{"compound": "bare Ru(0001)", "system": "reaction C3H7O* → C3H6 + O* + H* at a full inhibitor layer of isopropanol (bound by iPrOH → C3H7O* + ½ H2; 3.8 per nm²), 1.57 nm² cell", "method": "transition-state theory on rev-vdW-DF2//r²SCAN+rVV10", "remark": "r2SCAN+rVV10 missed its lab check on layers' densities and losses; other bonds change too; the loss may only thin the layer; the product can fall back, so it assumes a further step that takes 1 s; the products may lie far above their lowest places; the saddle may be that of another motion; with estimated vibrations", "log10 of the net turnover frequency in s⁻¹ at 150 °C, neglecting competing reactions": 1.9, "log10 of the net turnover frequency in s⁻¹ at 250 °C, neglecting competing reactions": 2.0, "log10 of the net turnover frequency in s⁻¹ at 350 °C, neglecting competing reactions": 1.6, "log10 of the net turnover frequency in s⁻¹ at 450 °C, neglecting competing reactions": 1.4}
{"compound": "TiN (100), bare", "system": "reaction HfCp(OMe)3 → Hf(C5H5)(OMe)2* + OMe* (HfCp(OMe)3 = (cyclopentadienyl)trimethoxohafnium), in-plane cell area 1.16 nm², pressure of the gas 10 Pa", "method": "transition-state theory on r²SCAN+rVV10", "remark": "this method missed its lab check on sticking probabilities; crowded by its periodic images; the product can fall back, so it assumes a further step that takes 1 s", "log10 of the net turnover frequency in s⁻¹ at 150 °C, neglecting competing reactions": -7.6, "log10 of the net turnover frequency in s⁻¹ at 250 °C, neglecting competing reactions": -5.9, "log10 of the net turnover frequency in s⁻¹ at 350 °C, neglecting competing reactions": -4.8, "log10 of the net turnover frequency in s⁻¹ at 450 °C, neglecting competing reactions": -4.0}
{"compound": "a-SiO₂ with an OH site density of 4.1 sites/nm²", "system": "reaction O-H* + Hf(NMe2)4 → O-Hf(NMe2)3* + HNMe2 (Hf(NMe2)4 = tetrakis(dimethylamido)hafnium) at a full inhibitor layer of tris(dimethylamino)(methyl)silane (bound by SiMe(NMe2)3 + H* → SiC5H15N2* + C2H7N; 1.4 per nm²), less one molecule per cell,, in-plane cell area 1.45 nm², pressure of the gas 10 Pa", "method": "transition-state theory on r²SCAN+rVV10", "remark": "not checked against measurements; an upper limit; one patch of a glass that a learned potential made; other bonds change too; the slab has a lower form; with estimated vibrations", "log10 of the net turnover frequency in s⁻¹ at 150 °C, neglecting competing reactions": 4.1, "log10 of the net turnover frequency in s⁻¹ at 250 °C, neglecting competing reactions": 4.1, "log10 of the net turnover frequency in s⁻¹ at 350 °C, neglecting competing reactions": 4.0}
{"compound": "bare W(110)", "system": "reaction MoF6 → MoF5* + F* at a full inhibitor layer of butanethiol (bound by BuSH → C4H9* + S* + ½ H2; 2.7 per nm²), less one molecule per cell,, 1.48 nm² cell, gas at 10 Pa", "method": "transition-state theory on r²SCAN+rVV10", "remark": "not checked against measurements; from a constrained structure, not a true saddle; with estimated vibrations", "log10 of the net turnover frequency in s⁻¹ at 250 °C, neglecting competing reactions": 4.2, "log10 of the net turnover frequency in s⁻¹ at 400 °C, neglecting competing reactions": 4.1, "log10 of the net turnover frequency in s⁻¹ at 550 °C, neglecting competing reactions": 3.9}
{"compound": "a-HfO₂ with an OH site density of 6.7 sites/nm²", "system": "reaction O-H* + HfCl4 → O-HfCl3* + HCl at a full inhibitor layer of trimethoxy(phenyl)silane (bound by SiPh(OMe)3 + H* → SiC8H11O2* + CH4O; 2.5 per nm²), in-plane cell area 1.19 nm², pressure of the gas 10 Pa", "method": "transition-state theory on ωB97M-V//r²SCAN+rVV10", "remark": "not checked against measurements; an unconfirmed saddle; one patch of a glass that a learned potential made; other bonds change too; with estimated vibrations", "log10 of the net turnover frequency in s⁻¹ at 150 °C, neglecting competing reactions": -4.7, "log10 of the net turnover frequency in s⁻¹ at 250 °C, neglecting competing reactions": -4.1, "log10 of the net turnover frequency in s⁻¹ at 350 °C, neglecting competing reactions": -3.7}
{"compound": "a-Si₃N₄ with 4.3 NH₂/nm² and 4.3 NH/nm²", "system": "reaction N-H* + MoO2Cl2 → N-MoO2Cl* + HCl at a full inhibitor layer of HCOOH (bound by HCOOH + NH2* → CHO2* + NH3; 4.3 per nm²), less one molecule per cell,, in-plane cell area 1.16 nm², pressure of the gas 10 Pa", "method": "transition-state theory on HSE06-D3(BJ)//r²SCAN+rVV10", "remark": "not checked against measurements; its edge-sharing tetrahedra may be unusually reactive; one patch of a glass that a learned potential made; the slab has a lower form; with estimated vibrations", "log10 of the net turnover frequency in s⁻¹ at 250 °C, neglecting competing reactions": 1.1, "log10 of the net turnover frequency in s⁻¹ at 400 °C, neglecting competing reactions": 1.0, "log10 of the net turnover frequency in s⁻¹ at 550 °C, neglecting competing reactions": 0.9}
{"compound": "amorphous Al2O3 with 7.2 OH per nm²", "system": "reaction O-H* + HfCl4 → O-HfCl3* + HCl at a full inhibitor layer of butylphosphonic acid (bound by BuPO3H2 + OH* → PC4H10O3* + H2O; 5.4 per nm²), 1.11 nm² cell, gas at 10 Pa", "method": "transition-state theory on HSE06-D3(BJ)//r²SCAN+rVV10", "remark": "not checked against measurements; from a constrained structure, not a true saddle; one patch of a glass that a learned potential made; the final products' energy is unknown; the reference layer relaxed to a lower form; the slab has a lower form; with estimated vibrations", "log10 of the net turnover frequency in s⁻¹ at 150 °C, neglecting competing reactions": -72.8, "log10 of the net turnover frequency in s⁻¹ at 250 °C, neglecting competing reactions": -58.9, "log10 of the net turnover frequency in s⁻¹ at 350 °C, neglecting competing reactions": -49.4}